Computed values

DFT (PBEsol) run on N diffusion along the coincidence interface of Ru(0001) with O-terminated α-quartz SiO2(0001), matched at 13:4 surface cells, rotated by 13.9°, SiO2 strained by -0.9% and -0.9% (remark: the same calculation in r2SCAN missed its lab check; an idealized interface; some host atoms leave their sites in the lowest form) finished: ΔE(N_i) relative to the most stable N state there = 0.00 eV
DFT (PBEsol) run on N diffusion along the coincidence interface of Cu(111) with Ti(0001), matched at 4:3 surface cells, rotated by 30°, Ti strained by -0.6% and -0.6% (remark: the same calculation in r2SCAN missed its lab check; an idealized interface; the defect probably lies lower away from the interface) finished: ΔE(N_i) relative to the most stable N state there = 0.00 eV